{"formula": "(111) face of copper with one tungsten atom incorporated substitutionally in its first atomic layer", "xc": "rev-vdW-DF2", "height of W above the clean surface's top atoms [Å]": -0.04, "displacement of W from the lattice site [Å]": 0.04, "distance from W to the nearest Cu [Å]": 2.54, "Bader charge of W [e]": 0.44, "largest displacement of a host atom [Å]": 0.06}
{"formula": "amorphous In-Zn oxide (In:Zn = 5:1)", "case": "O atom (bonded to 3 In and 1 Zn; 3.20 Å from the defect) at an O vacancy holding two H (charge +2; as one H on metal and a hydroxyl; the missing O was bonded to 4 In and 1 Zn; nearest metals Zn at 2.0 Å, In at 2.3 Å, In at 2.6 Å, In at 2.7 Å and In at 2.8 Å)", "xc": "HSE06 on r2SCAN geometries", "remark": "such values missed their lab check; a learned potential made the glass", "quadrupole coupling C_Q of ¹⁷O [MHz]": -3.21}
{"formula": "tetragonal RhNiAs", "sg": "P4/nmm", "case": "r2SCAN-relaxed structure", "xc": "LAK + Boltzmann transport with a constant mean free path", "remark": "the same calculation in r2SCAN missed its lab check", "apparent carrier density from the size of the mean Hall coefficient at 295 K [×10²² cm⁻³]": 2.34, "Hall mobility at 295 K per nm of mean free path [cm²/(V s)]": 0.907}
{"formula": "diamond cubic Si", "sg": "Fd-3m", "case": "In on Si's site next to Sn on Si's site, charge 0, spin 1/2, about C3v symmetry, nucleus: Si with 3 Si at 2.34 to 2.35 Å and 1 Sn at 2.52 Å, 2.52 Å from the atom with the most spin, mean of 3 alike", "xc": "r2SCAN on HSE06 geometries", "remark": "the isotropic part lacks core polarization", "isotropic ²⁹Si hyperfine coupling a [MHz]": -0.81, "axial ²⁹Si hyperfine coupling b (A∥ = a + 2b) [MHz]": -3.50}
{"formula": "polar Pca2₁ ZrO2 with cation-site Sc and anion-site F fractions of 12.5% and 6.25% respectively", "case": "zero stress, single Zr28Sc4O60F4 SQS cell, homogeneous polarization switching with polar and spacer layers interchanged", "xc": "GGA-PBEsol", "remark": "not checked against measurements", "switching barrier [meV per formula unit]": 75.2, "energy of the reversed state relative to the start, with the dopants left in place [meV per formula unit]": 58.4, "spontaneous polarization (half the charge switched along c) [μC/cm²]": 50.3}
{"formula": "hydroxylated monoclinic HfO2(-111), with 2.3 terminal OH and 2.3 bridging OH per nm², after replacing 4.6 OH per nm² by Br", "case": "1.31 nm² cell", "xc": "r2SCAN+rVV10", "number of broken back bonds in the cell": 0.0}
{"formula": "reaction CH2F(g) → CHF(g) + H(g)", "xc": "B2GP-PLYP-D3(BJ)//ωB97X-D3(BJ)", "remark": "not checked against measurements", "bond dissociation energy at 0 K [eV]": 4.11}
{"formula": "gaseous PtCl2(CO)", "case": "name: carbonyldichloroplatinum", "xc": "ωB97M-V//ωB97X-D3(BJ)", "change in the cation's energy on relaxing from the neutral's geometry [eV]": -0.17, "change in the anion's energy on relaxing from the neutral's geometry [eV]": -0.65}
{"formula": "gas-phase reaction Al(CH3)3 + Si(OH)(OSiH3)3 → Al(OSi(OSiH3)3)(CH3)2 + CH4", "case": "second reactant: a molecular model of a lone silanol; surface modeled: silica", "xc": "PBE0-D3(BJ)//ωB97X-D3(BJ)", "remark": "not checked against measurements", "activation enthalpy at 298 K (from separated reactants, singlet path) [kJ/mol]": -39.7}
{"formula": "adsorbate-free amorphous Al2O3", "case": "top Al atom (originally bonded to 3 O) carrying 3 CH3COO (the surface has 3 H on its O atoms), lateral cell area of 1.11 nm²", "xc": "r2SCAN+rVV10", "remark": "one patch of a glass that a learned potential made", "Bader charge of the Al atom [e]": 2.61, "total Bader charge of the ligands [e]": -2.62, "outward displacement of the Al atom [Å]": 0.82, "length of the Al atom's shortest bond to the surface [Å]": 1.84, "number of the Al atom's remaining bonds to the surface": 3}
{"formula": "a-InGaZnO4", "case": "Ga atom (neighbours O at 1.81, 1.84 and 1.88 Å; H at 1.59 Å; nearest metal Ga at 2.81 Å; 1.59 Å from the defect) at interstitial H (charge -1; as H on metal; nearest metals Ga at 1.6 Å, Ga at 2.1 Å, Zn at 3.3 Å, In at 3.3 Å and Ga at 3.3 Å)", "xc": "LAK ΔSCF on r2SCAN geometries", "remark": "not checked against measurements; a learned potential made the glass; usually not the lowest form at this charge; without the cell's charged background, about 0.2 eV higher per unit of positive charge", "core-level Ga 2p binding-energy shift (relative to its element's mean in the defect-free film) [eV]": -0.42}
{"formula": "gas-phase reaction Ru(CH2CHCH2)2(cod) → RuH(CH2CHCH2)(cod) + CH2CCH2", "case": "cod: 1,5-cyclooctadiene", "xc": "PBE0-D3(BJ)//ωB97M-V", "remark": "the same calculation in ωB97M-V missed its lab check on main-group barriers; the saddle lies below the separated products; a bond opens before this saddle, over an unknown barrier", "activation enthalpy at 298 K (one step) [kJ/mol]": 136.6}
{"formula": "amorphous SiO2 with 4.1×10¹⁴ OH/cm²", "case": "HfCl4 adsorbed on a full inhibitor layer of HCOOH (bound by HCOOH + OH* → CHO2* + H2O; 4.1 per nm²), less one molecule per cell,, lateral cell area: 1.45 nm²", "xc": "ωB97M-V//r2SCAN+rVV10", "remark": "not checked against measurements; one patch of a glass that a learned potential made; the slab has a lower form", "molecular adsorption energy (negative if bound) [eV]": -1.25}
{"formula": "amorphous In-Ga-Zn-O (In:Ga:Zn = 2:1:2)", "case": "Ga atom (bonded to 4 O at 1.79 to 1.88 Å), undefected host, quenched structure no. 3", "xc": "LAK on r2SCAN geometries", "remark": "such values missed their lab check; a learned potential made the glass", "quadrupole coupling C_Q of ⁷¹Ga [MHz]": -17.7}
{"formula": "Ta(CH3C(CH2)(CH3)N)(N(CH3)2)3 adsorbed on N-terminated ε-TaN(10-11)", "xc": "rev-vdW-DF2", "shortest bond from adsorbate Ta to surface N [Å]": 2.01, "shortest bond from adsorbate Ta to surface Ta [Å]": 3.10, "shortest bond from adsorbate C to surface Ta [Å]": 2.20, "shortest bond from adsorbate N to surface Ta [Å]": 2.24, "longest C-C bond length within the adsorbate [Å]": 1.55, "longest Ta-N bond length within the adsorbate [Å]": 2.45}
{"formula": "4-atom Ni cluster on the bare GaN(10-10) surface", "case": "most stable horizontal arrangement", "xc": "r2SCAN+rVV10", "shortest Ni-Ni distance within the cluster [Å]": 2.31, "shortest distance to a surface N atom [Å]": 1.90, "net Bader charge on the cluster [e]": 0.66, "net Hirshfeld spin moment on the cluster [μB]": 0.1, "adhesion energy against the free cluster frozen in this shape (positive if bound) [eV]": 7.97}